DFT results

At the DD-RSH-CAM with spin-orbit coupling level, Ba₂LuBiO₆ (space group R3̄, No. 148) shows a calculated DD-RSH-CAM minimum direct gap minus fundamental gap of 0.21 eV.
At the DFT (r2SCAN) level, Sc₃As₂Se(103) (space group Immm, No. 71) shows a surface formation energy of 0.68 J/m^2.
Experiment gives Ga2Te3 (α, F-43m) a thermal conductivity of 0.47 W/(m K) (300 K). At the Boltzmann equation in the hybrid HSE06 level, digallium tritelluride (space group Cc, No. 9) (temperature: 300) shows an orientationally averaged κ_ph at T = 300 K from the BTE with HSE06 force constants of 2.97 W/(m K), a smallest principal value of the HSE06 BTE lattice thermal conductivity tensor at 300 K of 2.45 W/(m K), a κ_L,max/κ_L,min at 300 K (HSE06, BTE) of 1.45, a mean frequency-normalised phonon linewidth at 300 K from HSE06 Boltzmann transport of 1.19 % and a relative coherence contribution to the lattice thermal conductivity at 300 K (BTE, HSE06) of 1.97 %.
According to DFT (r2SCAN), Zr₂ZnN (space group P6₃/mmc, No. 194) has a magnetic moment per atom of 0.00 μ_B/atom.